Computed values

In(CH3)3/Ru(0001) (clean surface), coverage 0.99 per nm², reacted: split into InCH3 (on Ru) and 2 × CH3 (on Ru), 2 In-C bonds opened | r2SCAN+rVV10 | shortest bond length between an In atom of the adsorbate and an Ru atom of the surface 2.69 angstrom | shortest bond length between an C atom of the adsorbate and an Ru atom of the surface 2.28 angstrom